First-principles data

HSE06 hybrid DFT run on Cr_Hf in free-standing monolayer 1T-HfS₂ (remark: depends on the cell's size; one charge is never the lowest in HSE06 (negative U); such values missed their lab check) finished: transition level above valence band (+1/0) = 0.28 eV, transition level below conduction band (+1/0) = 1.90 eV, transition level relative to the vacuum level (+1/0) = -6.78 eV
r2SCAN meta-GGA run on wurtzite Ga₀.₇₅Sc₀.₂₅N doped with 25% Al on the cation sites, zero pressure, one Ga₂₄Sc₁₂Al₁₂N₄₈ SQS (remark: not checked against measurements) finished: electromechanical coupling kt² = 8.8 %
r2SCAN meta-GGA run on Ta₂N (tantalum heminitride) (space group No. 162), Mo diffusing interstitially finished: Bader charge of Mo (in the lowest state) = -0.64 e, magnetic moment of Mo (in the lowest state) = 0.0 μB, relaxation volume (in the lowest state) = 21.6 Å³, shortest Mo-N distance (in the lowest state) = 2.31 Å, shortest Mo-Ta distance (in the lowest state) = 2.35 Å
ωB97M-V//ωB97X-D3(BJ) run on gaseous SiMeCl, name: chloro(methyl)silicon finished: Si 3p share of the extra electron's orbital in the relaxed anion = 88 %, Cl 3p share of the extra electron's orbital in the relaxed anion = 6 %, root-mean-square radius of the extra electron's orbital in the relaxed anion = 2.0 Å
LAK on r2SCAN geometries run on amorphous In-Ga-Zn oxide (In:Ga:Zn = 4:1:1), In atom (neighbours O at 2.03, 2.06, 2.10 and 2.14 Å; nearest metal Ga at 3.41 Å; 4.33 Å from the defect) at an O vacancy (charge +1; the missing O was bonded to 4 In; nearest metals In at 1.8 Å, In at 2.1 Å, In at 2.2 Å, In at 2.6 Å and In at 3.6 Å) (remark: not checked against measurements; a learned potential made the glass; the isotropic part lacks core polarization; this form is never the stable one in HSE06) finished: isotropic ¹¹⁵In hyperfine coupling = 55.9 MHz, principal ¹¹⁵In hyperfine value (smallest in size) = 54.2 MHz, principal ¹¹⁵In hyperfine value (middle in size) = 54.3 MHz, principal ¹¹⁵In hyperfine value (largest in size) = 59.3 MHz
r2SCAN + one-dimensional multiphonon theory with HSE06 coupling run on α-quartz silicon dioxide (space group No. 154), vacancy on the O sublattice next to a S-on-O substitution, overall spin moment 1 μB when the defect charge is +1, 0 μB when it is 0, metastable arrangement when it is 0 (remark: one charge is never the lowest (negative U); other routes probably dominate; such values missed their lab check badly, and real capture can be far faster) finished: direct multiphonon capture cross-section at 300 K (electron capture at charge +1) = 4.6e-15 cm²
harmonic transition-state theory on RPBE//rev-vdW-DF2 run on the reaction CH3OH* → CH2OH* + H* on Co(0001) finished: log10 of the forward rate constant in s⁻¹ (200 °C) = 1.5, log10 of the forward rate constant in s⁻¹ (300 °C) = 3.3, log10 of the forward rate constant in s⁻¹ (400 °C) = 4.6, log10 of the backward rate constant in s⁻¹ (300 °C, per site at unit coverages) = 6.7, log10 of the reaction probability per collision from the gas (300 °C) = -13.1
harmonic transition-state theory on RPBE//rev-vdW-DF2 run on the reaction cyclo[C(CH2CH3)(SiI2)CHCHCHCH]* → (EtCp)* + SiI2* on Si-terminated IrSi(011) (axes b < a < c) (remark: a lower path, on which other bonds change too, may exist) finished: log10 of the forward rate constant in s⁻¹ (200 °C) = 5.1, log10 of the forward rate constant in s⁻¹ (300 °C) = 6.6, log10 of the forward rate constant in s⁻¹ (400 °C) = 7.7, log10 of the backward rate constant in s⁻¹ (300 °C, per site at unit coverages) = 1.5